Relaxed structures from a DFT study of Pt on Y's site in YAl3N4 (Cm)

They can include metastable forms and reference structures, such as a clean host or a free molecule. Learned potentials proposed many of the starting structures, and made any amorphous part.

A periodic cell (Al27N36PtY8, charge -1), relaxed in DD-RSH-CAM with forces of up to 0.13 eV/Å left:
72
Lattice="0 -9.8123 0 9.1326 0 5.0285 -8.6343 -4.9061 5.0669" pbc="T T T"
Y 0.028 -6.724 0.032
Y 0.029 -3.087 0.033
N 0.142 -4.906 1.214
N 0.201 -8.432 1.401
N 0.202 -1.38 1.402
Al 1.822 -4.906 2.04
Al 1.9 -8.282 2.102
Al 1.901 -1.529 2.101
Al -1.338 -11.351 2.434
Al -1.339 -8.275 2.435
Al -1.304 -4.907 2.387
N -1.175 -6.567 3.364
N 4.72 -4.909 3.436
N -1.175 -3.247 3.364
N -1.253 -9.813 3.545
N 4.731 -8.18 3.454
N 4.73 -1.636 3.453
N 1.283 -4.905 3.913
N 1.319 -11.431 3.98
N -4.656 -9.809 3.99
N 1.319 -8.192 3.979
N -4.632 -6.54 3.989
N -4.632 -3.268 3.987
Al 0.416 -6.557 4.432
Al 0.416 -3.253 4.431
Al -5.538 -11.459 4.48
Al 0.396 -9.812 4.502
Al -5.538 -8.163 4.481
Al 6.329 -8.162 4.481
Al -5.607 -4.906 4.506
Al 6.353 -4.905 4.464
Al 6.329 -1.649 4.482
Y -2.671 -6.551 5.01
Y 3.2 -4.907 5.037
Y -2.671 -3.265 5.01
Y 3.233 -11.444 5.071
Y -2.753 -9.815 5.113
Y 3.232 -8.182 5.07
Pt 8.55 -9.813 5.21
N -2.532 -4.908 6.341
N -2.571 -11.48 6.409
N 3.326 -9.813 6.416
N -2.572 -8.149 6.409
N 3.344 -6.535 6.382
N 3.345 -3.28 6.385
N -5.844 -11.471 6.531
N 0.089 -9.812 6.542
N -5.844 -8.153 6.533
N 5.982 -8.171 6.527
N 0.102 -6.549 6.478
N 6.015 -4.905 6.508
N 0.104 -3.263 6.479
N 5.982 -1.639 6.523
N -5.697 -4.905 6.575
Al 5.035 -6.529 7.144
Al -0.808 -4.906 7.091
Al 5.035 -3.281 7.144
Al -0.861 -11.458 7.154
Al 5.026 -9.811 7.152
Al -0.861 -8.167 7.155
Al -4.043 -11.466 7.525
Al 1.852 -9.814 7.539
Al -4.043 -8.163 7.526
Al 1.87 -6.498 7.532
Al -3.968 -4.908 7.514
Al 1.869 -3.317 7.532
N 1.978 -11.461 8.498
N 1.978 -8.166 8.498
N 1.985 -4.907 8.48
N -1.48 -4.905 8.881
N -1.405 -11.447 9.035
N -1.405 -8.175 9.036

A periodic cell (Al27N36PtY8, charge -2, net moment 1 μB), relaxed in DD-RSH-CAM with forces of up to 0.12 eV/Å left:
72
Lattice="0 -9.8123 0 9.1326 0 5.0285 -8.6343 -4.9061 5.0669" pbc="T T T"
Y 0.013 -6.733 0.021
Y 0.012 -3.079 0.022
N 0.134 -4.907 1.222
N 0.224 -8.333 1.417
N 0.225 -1.477 1.415
Al 1.815 -4.905 2.034
Al 1.897 -8.261 2.103
Al 1.897 -1.549 2.101
Al -1.314 -11.351 2.407
Al -1.316 -8.274 2.409
Al -1.297 -4.908 2.404
N 4.729 -8.171 3.449
N -1.188 -6.562 3.389
N 4.715 -4.909 3.44
N -1.188 -3.252 3.387
N 4.728 -1.648 3.448
N -1.229 -9.814 3.534
N 1.28 -4.905 3.916
N 1.33 -11.435 4.001
N -4.651 -9.809 3.989
N 1.332 -8.187 4.002
N -4.643 -6.538 3.99
N -4.642 -3.269 3.989
Al 0.408 -6.559 4.438
Al 0.409 -3.251 4.436
Al -5.538 -11.455 4.486
Al 0.411 -9.811 4.502
Al -5.539 -8.166 4.486
Al 6.363 -8.184 4.466
Al -5.619 -4.905 4.521
Al 6.345 -4.906 4.462
Al 6.361 -1.627 4.466
Y -2.686 -6.551 5.011
Y 3.196 -4.907 5.036
Y -2.685 -3.266 5.011
Y 3.251 -11.443 5.073
Y -2.739 -9.815 5.092
Y 3.251 -8.182 5.072
Pt 8.541 -9.809 5.191
N -2.542 -4.909 6.328
N -2.569 -11.47 6.401
N 3.33 -9.813 6.417
N -2.57 -8.161 6.401
N 3.339 -6.53 6.383
N 3.34 -3.284 6.385
N -5.821 -11.455 6.531
N 0.09 -9.812 6.544
N -5.821 -8.168 6.532
N 5.969 -8.164 6.539
N 0.099 -6.548 6.485
N 6.013 -4.905 6.516
N 0.1 -3.265 6.486
N 5.969 -1.644 6.533
N -5.699 -4.905 6.584
Al 5.03 -6.529 7.146
Al -0.826 -4.907 7.106
Al 5.031 -3.28 7.146
Al -0.864 -11.456 7.154
Al 5.032 -9.811 7.151
Al -0.865 -8.168 7.154
Al -4.038 -11.462 7.523
Al 1.855 -9.814 7.537
Al -4.038 -8.169 7.524
Al 1.865 -6.498 7.538
Al -3.96 -4.909 7.525
Al 1.865 -3.318 7.539
N 1.989 -11.458 8.494
N 1.988 -8.17 8.494
N 1.993 -4.908 8.474
N -1.552 -4.907 8.845
N -1.422 -11.438 9.019
N -1.423 -8.185 9.02

A periodic cell (Al27N36PtY8, charge -3), relaxed in DD-RSH-CAM with forces of up to 0.15 eV/Å left:
72
Lattice="0 -9.8123 0 9.1326 0 5.0285 -8.6343 -4.9061 5.0669" pbc="T T T"
Y 0.002 -3.114 0.009
N 0.119 -4.896 1.253
N 0.166 -1.53 1.348
N 0.29 -8.198 1.508
Al 1.803 -4.903 2.042
Al 1.946 -8.221 2.134
Al 1.822 -1.544 2.069
Al -1.308 -11.349 2.395
Al -1.336 -8.272 2.358
Al -1.308 -4.901 2.427
N 4.78 -8.181 3.442
N -1.202 -6.547 3.412
N 4.689 -4.901 3.446
N -1.223 -3.245 3.41
N -1.216 -9.8 3.517
N 4.673 -1.679 3.451
N 1.262 -4.893 3.927
N -4.671 -13.076 3.995
N 1.286 -11.426 3.984
N -4.667 -9.812 4
N -4.674 -6.521 4.012
N 1.388 -8.172 4.052
Al 0.407 -6.565 4.444
Al 0.375 -3.245 4.442
Al -5.553 -11.448 4.508
Al 0.415 -9.781 4.494
Al -5.553 -8.163 4.491
Al 6.491 -8.226 4.462
Al -5.653 -4.903 4.545
Al 6.319 -4.893 4.458
Al 6.31 -1.665 4.454
Y 9.1 -6.706 5.031
Y -2.706 -6.565 5.008
Y 3.175 -4.892 5.041
Y -2.715 -3.275 5.023
Y 3.198 -11.443 5.064
Y -2.734 -9.812 5.063
Y 3.336 -8.168 5.095
Pt 8.497 -9.418 5.184
N -2.553 -4.929 6.322
N -2.572 -11.456 6.377
N 3.316 -9.823 6.413
N -2.593 -8.176 6.404
N 3.316 -6.501 6.392
N 3.312 -3.27 6.398
N 0.083 -9.804 6.536
N -5.841 -8.17 6.521
N 0.09 -6.561 6.488
N 5.991 -4.892 6.529
N 0.08 -3.269 6.496
N 5.965 -1.633 6.531
N -5.782 -11.434 6.554
N 5.877 -8.142 6.613
N -5.711 -4.905 6.601
Al -0.877 -11.439 7.143
Al -0.845 -4.942 7.129
Al 5.012 -9.802 7.163
Al -0.887 -8.169 7.155
Al 4.997 -6.512 7.173
Al 5.011 -3.266 7.151
Al -4.006 -11.458 7.54
Al 1.845 -9.812 7.53
Al -4.08 -8.179 7.51
Al 1.847 -6.502 7.538
Al -3.949 -4.926 7.543
Al 1.833 -3.319 7.566
N 1.98 -11.446 8.503
N 1.991 -8.173 8.481
N 1.967 -4.918 8.486
N -1.575 -5.052 8.834
N -1.458 -11.373 8.972
N -1.441 -8.185 9.022

A periodic cell (Al27N36PtY8, charge +1, net moment 2 μB), relaxed in DD-RSH-CAM with forces of up to 0.14 eV/Å left:
72
Lattice="0 -9.8123 0 9.1326 0 5.0285 -8.6343 -4.9061 5.0669" pbc="T T T"
Y 0.013 -6.63 0.017
Y 0.028 -3.177 0.019
N 0.112 -8.407 1.328
N 0.147 -4.905 1.258
N 0.188 -1.405 1.328
Al 1.891 -8.249 2.084
Al 1.84 -4.907 2.058
Al 1.922 -1.568 2.087
Al -1.367 -11.376 2.44
Al -1.401 -8.243 2.446
Al -1.325 -4.905 2.393
N -1.187 -6.568 3.362
N 4.718 -4.898 3.425
N -1.176 -3.238 3.355
N -1.249 -9.815 3.489
N 4.744 -8.179 3.457
N 4.751 -1.612 3.453
N 1.301 -8.188 3.923
N 1.288 -4.905 3.92
N 1.311 -1.621 3.929
N -4.655 -9.818 3.97
N -4.633 -6.531 3.986
N -4.64 -3.291 3.984
Al 0.414 -6.551 4.417
Al 0.421 -3.258 4.417
Al -5.537 -11.461 4.473
Al 0.392 -9.812 4.47
Al -5.53 -8.173 4.471
Al 6.345 -8.141 4.473
Al -5.535 -4.915 4.534
Al 6.339 -4.892 4.453
Al 6.352 -1.634 4.474
Y 3.22 -8.182 5.048
Y -2.668 -6.534 5.032
Y 3.208 -4.918 5.032
Y -2.669 -3.272 5.02
Y -2.745 -9.807 5.086
Y 3.229 -1.652 5.05
N -2.573 -11.471 6.388
N 3.33 -9.825 6.379
N -2.567 -8.149 6.393
N 3.324 -6.537 6.402
N -2.523 -4.897 6.39
N 3.325 -3.301 6.407
N -5.859 -11.475 6.519
N 0.093 -9.81 6.509
N -5.842 -8.152 6.524
N 6 -8.178 6.503
N 0.108 -6.546 6.482
N 6.011 -4.904 6.498
N 0.113 -3.26 6.481
N 6.017 -1.624 6.492
N -5.731 -4.9 6.556
Al -0.866 -11.441 7.136
Al 5.027 -9.815 7.131
Al -0.862 -8.171 7.137
Al 5.037 -6.53 7.137
Al -0.808 -4.892 7.105
Al 5.04 -3.292 7.135
Al -4.032 -11.461 7.518
Al 1.858 -9.824 7.502
Al -4.027 -8.157 7.518
Al 1.834 -6.579 7.492
Al -3.99 -4.895 7.517
Al 1.834 -3.261 7.494
N 1.971 -11.461 8.493
N 1.976 -8.193 8.491
N 1.908 -4.942 8.55
N -1.334 -14.669 8.998
N -1.399 -11.427 9.019
N -1.392 -8.158 9.023
Pt 0.493 -4.908 10.087

A periodic cell (Al27N36PtY8, charge -1, net moment 2 μB), relaxed in DD-RSH-CAM with forces of up to 0.10 eV/Å left:
72
Lattice="0 -9.8123 0 9.1326 0 5.0285 -8.6343 -4.9061 5.0669" pbc="T T T"
Y 0.013 -6.694 0.023
Y 0.013 -3.118 0.025
N 0.135 -4.907 1.249
N 0.206 -8.329 1.394
N 0.206 -1.479 1.392
Al 1.821 -4.905 2.049
Al 1.883 -8.249 2.103
Al 1.882 -1.561 2.102
Al -1.301 -11.388 2.446
Al -1.302 -8.24 2.447
Al -1.302 -4.908 2.415
N 4.721 -8.178 3.447
N -1.186 -6.559 3.402
N 4.713 -4.91 3.438
N -1.185 -3.256 3.401
N 4.721 -1.642 3.447
N -1.227 -9.814 3.514
N 1.284 -4.905 3.931
N 1.321 -11.436 3.995
N -4.646 -9.809 3.981
N 1.323 -8.186 3.996
N -4.658 -6.526 3.99
N -4.658 -3.281 3.99
Al 6.35 -8.176 4.439
Al 6.349 -1.634 4.44
Al -5.539 -11.452 4.485
Al 0.407 -9.811 4.503
Al -5.54 -8.169 4.486
Al 0.412 -6.553 4.451
Al 6.341 -4.905 4.459
Al 0.412 -3.256 4.45
Al -5.609 -4.904 4.561
Pt 8.815 -9.808 5.01
Y -2.698 -6.553 5.016
Y 3.203 -4.907 5.039
Y -2.697 -3.264 5.015
Y -2.732 -9.815 5.087
Y 3.242 -8.168 5.076
Y 3.241 -1.644 5.075
N -2.558 -4.909 6.333
N -2.574 -11.469 6.4
N 3.344 -9.813 6.406
N -2.574 -8.161 6.401
N 3.323 -6.517 6.414
N 3.323 -3.295 6.413
N -5.827 -11.456 6.531
N 0.09 -9.812 6.538
N -5.828 -8.166 6.531
N 6.013 -8.179 6.513
N 0.095 -6.544 6.494
N 6.013 -4.905 6.517
N 0.097 -3.268 6.495
N 6.013 -1.632 6.512
N -5.722 -4.905 6.585
Al -0.869 -11.453 7.15
Al 5.052 -9.812 7.142
Al 5.035 -6.526 7.146
Al -0.847 -4.906 7.1
Al 5.035 -3.284 7.145
Al -0.869 -8.172 7.15
Al -4.046 -11.461 7.519
Al 1.861 -9.815 7.527
Al -4.046 -8.17 7.52
Al 1.834 -6.525 7.541
Al -3.988 -4.91 7.515
Al 1.834 -3.293 7.541
N 1.984 -11.452 8.494
N 1.983 -8.178 8.495
N 1.909 -4.908 8.551
N -1.501 -4.905 8.869
N -1.419 -11.441 9.017
N -1.419 -8.18 9.018

A periodic cell (Al27N36PtY8, net moment 3 μB), relaxed in DD-RSH-CAM with forces of up to 0.11 eV/Å left:
72
Lattice="0 -9.8123 0 9.1326 0 5.0285 -8.6343 -4.9061 5.0669" pbc="T T T"
Y 0.011 -6.635 0.01
Y 0.011 -3.179 0.01
N 0.145 -8.317 1.338
N 0.135 -4.907 1.279
N 0.146 -1.497 1.338
Al 1.859 -8.236 2.082
Al 1.827 -4.906 2.064
Al 1.859 -1.576 2.082
Al -1.351 -11.393 2.442
Al -1.351 -8.233 2.442
Al -1.323 -4.907 2.421
N -1.2 -6.562 3.4
N 4.707 -4.908 3.436
N -1.198 -3.252 3.401
N -1.244 -9.814 3.491
N 4.729 -8.184 3.461
N 4.728 -1.632 3.461
N 1.283 -4.905 3.939
N -4.649 -9.81 3.979
N 1.294 -8.184 3.954
N -4.64 -6.529 3.996
N -4.64 -3.279 3.996
N 1.294 -1.626 3.954
Al 0.402 -6.548 4.441
Al 0.403 -3.263 4.442
Al -5.534 -11.451 4.486
Al 0.386 -9.812 4.479
Al -5.533 -8.171 4.486
Al 6.338 -8.168 4.481
Al -5.548 -4.905 4.546
Al 6.328 -4.905 4.463
Al 6.338 -1.642 4.482
Y -2.684 -6.538 5.043
Y 3.204 -4.906 5.043
Y -2.684 -3.278 5.043
Y -2.737 -9.813 5.085
Y 3.215 -8.171 5.057
Y 3.215 -1.644 5.057
N -2.574 -11.468 6.402
N 3.337 -9.813 6.386
N -2.575 -8.16 6.402
N 3.329 -6.527 6.408
N -2.545 -4.908 6.405
N 3.329 -3.287 6.409
N -5.841 -11.465 6.533
N 0.089 -9.812 6.526
N -5.841 -8.159 6.533
N 6.006 -8.177 6.514
N 0.1 -6.544 6.512
N 6.009 -4.905 6.512
N 0.1 -3.268 6.512
N 6.006 -1.633 6.513
N -5.754 -4.906 6.571
Al 5.037 -9.811 7.137
Al 5.039 -6.529 7.147
Al -0.836 -4.906 7.144
Al 5.04 -3.281 7.147
Al -0.871 -11.449 7.154
Al -0.872 -8.175 7.153
Al -4.042 -11.463 7.524
Al 1.866 -9.814 7.513
Al -4.043 -8.165 7.525
Al 1.847 -6.551 7.521
Al -4.015 -4.908 7.529
Al 1.847 -3.264 7.521
N 1.989 -11.446 8.492
N 1.989 -8.181 8.493
N 1.957 -4.907 8.534
N -1.42 -11.445 9.027
N -1.42 -8.177 9.027
N -1.411 -4.904 9.015
Pt 0.449 -4.909 10.004

A periodic cell (Al27N36PtY8, charge +1, net moment 2 μB), relaxed in HSE06 with forces of up to 0.16 eV/Å left:
72
Lattice="0 -9.8123 0 9.1326 0 5.0285 -8.6343 -4.9061 5.0669" pbc="T T T"
Y 0.023 -6.642 0.035
Y 0.026 -3.171 0.03
N 0.146 -4.903 1.264
N 0.17 -8.414 1.36
N 0.168 -1.404 1.36
Al 1.933 -8.243 2.093
Al 1.842 -4.906 2.068
Al 1.932 -1.569 2.092
Al -1.332 -4.907 2.401
Al -1.387 -11.388 2.465
Al -1.388 -8.24 2.464
N -1.188 -6.569 3.369
N 4.716 -4.907 3.436
N -1.189 -3.248 3.371
N -1.254 -9.813 3.502
N 4.732 -8.188 3.462
N 4.729 -1.628 3.463
N 1.305 -8.189 3.931
N 1.287 -4.906 3.93
N 1.302 -1.623 3.929
N -4.655 -9.811 3.98
N -4.647 -6.526 3.994
N -4.653 -3.283 3.998
Al 0.414 -6.551 4.43
Al 0.414 -3.262 4.431
Al -5.543 -11.453 4.485
Al 0.392 -9.812 4.479
Al -5.535 -8.169 4.482
Al 6.328 -8.148 4.482
Al 6.339 -4.904 4.467
Al 6.327 -1.663 4.482
Al -5.572 -4.907 4.556
Y -2.682 -6.538 5.029
Y 3.205 -4.907 5.045
Y -2.685 -3.278 5.031
Y -2.745 -9.813 5.102
Pt 8.83 -9.815 5.15
Y 3.217 -8.167 5.067
Y 3.213 -1.649 5.068
N -2.571 -11.478 6.404
N 3.325 -9.814 6.393
N -2.573 -8.148 6.404
N 3.317 -6.52 6.425
N -2.528 -4.909 6.389
N 3.312 -3.296 6.428
N -5.844 -11.469 6.528
N 0.093 -9.812 6.51
N -5.847 -8.156 6.529
N 6.004 -8.184 6.502
N 0.108 -6.55 6.481
N 6.008 -4.902 6.505
N 0.109 -3.262 6.481
N 6.006 -1.633 6.501
N -5.723 -4.906 6.569
Al -0.86 -11.45 7.144
Al 5.025 -9.816 7.142
Al -0.862 -8.174 7.141
Al 5.036 -6.52 7.149
Al -0.799 -4.906 7.086
Al 5.03 -3.289 7.153
Al -4.038 -11.461 7.526
Al 1.846 -9.811 7.515
Al -4.04 -8.166 7.526
Al 1.825 -6.547 7.525
Al -3.991 -4.909 7.523
Al 1.819 -3.272 7.528
N 1.963 -11.445 8.497
N 1.966 -8.18 8.502
N 1.88 -4.91 8.588
N -1.349 -4.903 8.949
N -1.398 -11.446 9.032
N -1.396 -8.174 9.031

A periodic cell (Al27N36PtY8, charge +1, net moment 2 μB), relaxed in DD-RSH-CAM with forces of up to 0.19 eV/Å left:
72
Lattice="0 -9.8123 0 9.1326 0 5.0285 -8.6343 -4.9061 5.0669" pbc="T T T"
Y 0.023 -6.637 0.029
Y 0.027 -3.176 0.025
N 0.143 -4.904 1.266
N 0.162 -8.405 1.358
N 0.16 -1.414 1.357
Al 1.924 -8.243 2.09
Al 1.837 -4.906 2.068
Al 1.923 -1.569 2.089
Al -1.33 -4.908 2.405
Al -1.384 -11.391 2.469
Al -1.385 -8.237 2.468
N -1.188 -6.568 3.376
N 4.717 -4.907 3.439
N -1.188 -3.25 3.377
N -1.252 -9.813 3.501
N 4.734 -8.186 3.462
N 4.732 -1.629 3.463
N 1.304 -8.189 3.93
N 1.288 -4.906 3.931
N 1.301 -1.623 3.928
N -4.655 -9.811 3.979
N -4.643 -6.527 3.995
N -4.65 -3.281 4
Al 0.413 -6.55 4.427
Al 0.413 -3.262 4.427
Al -5.542 -11.453 4.483
Al 0.39 -9.812 4.475
Al -5.534 -8.168 4.48
Al 6.326 -8.146 4.481
Al 6.337 -4.904 4.465
Al 6.325 -1.665 4.48
Al -5.56 -4.907 4.559
Y -2.682 -6.539 5.034
Y 3.205 -4.907 5.045
Y -2.683 -3.277 5.035
Y -2.745 -9.813 5.099
Y 3.217 -8.169 5.061
Y 3.213 -1.647 5.062
Pt 8.805 -9.815 5.176
N -2.573 -11.475 6.403
N 3.324 -9.814 6.389
N -2.575 -8.152 6.403
N 3.32 -6.524 6.42
N -2.528 -4.909 6.392
N 3.314 -3.292 6.423
N -5.846 -11.469 6.53
N 0.093 -9.812 6.513
N -5.85 -8.156 6.531
N 6.003 -8.183 6.507
N 0.107 -6.551 6.489
N 6.007 -4.902 6.51
N 0.108 -3.262 6.488
N 6.005 -1.634 6.506
N -5.726 -4.906 6.572
Al -0.865 -11.448 7.143
Al 5.022 -9.816 7.141
Al -0.867 -8.176 7.141
Al 5.033 -6.521 7.149
Al -0.803 -4.905 7.094
Al 5.027 -3.288 7.154
Al -4.034 -11.46 7.527
Al 1.852 -9.809 7.513
Al -4.036 -8.168 7.527
Al 1.83 -6.557 7.517
Al -3.989 -4.908 7.525
Al 1.823 -3.263 7.52
N 1.968 -11.443 8.494
N 1.971 -8.181 8.501
N 1.922 -4.911 8.556
N -1.4 -11.445 9.031
N -1.397 -8.175 9.032
N -1.352 -4.903 8.956
